crystal & method & remark & substitution energy (Ta taken from solid Ta, Si returned to solid Si) [eV] & segregation energy (from the like site 3.8 Å deep, negative if this site is favored) [eV] \\
\hline
tantalum replacing one silicon atom in the topmost atomic plane of the cobalt/silicon-terminated (110) surface of CoSi₂ & rev-vdW-DF2 & this method missed its lab check on pure metals & 1.07 & 0.57 \\